[harmonic transition-state theory on r2SCAN+rVV10//rev-vdW-DF2] cleavage of bromine from surface-bound SiBr3Cl, with SiBr2Cl and Br both staying adsorbed, on Mo3Si(110) terminated by silicon (remark: the same calculation in rev-vdW-DF2 missed its lab check on barriers; DFT didn't follow the whole path): log10 of the forward rate coefficient in s⁻¹ at 200 °C = 10.5, log10 of the forward rate coefficient in s⁻¹ at 300 °C = 10.9, log10 of the forward rate coefficient in s⁻¹ at 400 °C = 11.1, common logarithm of the rate constant of the back reaction in s⁻¹ per site, at 300 °C and unit coverages = -2.1, log10 of the reactive uptake coefficient per gas-surface collision at T = 300 °C = -0.8
[HSE06 ΔSCF] SiO2/Si(110), O atom (bonded to 2 Si at 1.62 to 1.67 Å with an angle of 128°; 5.7 Å from the defect's centre; 1.0 Å into the amorphous SiO2 from the interface) at interstitial H (charge -1; 4.5 Å into the Si from the interface) in a stack (remark: atoms' shifts narrowly missed their lab check; one small model of the interface): O 1s binding energy shift relative to the average inside the defect-free amorphous SiO2 = -1.32 eV
[transition-state theory on PBE0-D3(BJ)] gas-phase reaction P(NHMe)3 → PH(NHMe)2 + HN=CH2 (remark: not checked against measurements): base-10 logarithm of the high-pressure limiting rate constant (in s⁻¹) at 200 °C = -15.9, base-10 logarithm of the high-pressure limiting rate constant (in s⁻¹) at 300 °C = -10.8, base-10 logarithm of the high-pressure limiting rate constant (in s⁻¹) at 400 °C = -7.2
[PBEsol] Ni_5 cluster on monolayer MoS2, lowest-energy structure found, unreacted with the surface (remark: the same calculation in r2SCAN+rVV10 missed its lab check): average adatom–adatom binding energy per atom of the cluster, isolated-adatom reference (positive = attractive) = 0.14 eV, dissociation energy for loss of one atom as an isolated adatom = 0.24 eV, per-atom energy with the bulk metal as zero = 1.28 eV, mean adsorption energy per atom relative to free atoms (positive = exothermic) = 4.18 eV, ΔE of fission into supported clusters of size 3 and 2 = 0.31 eV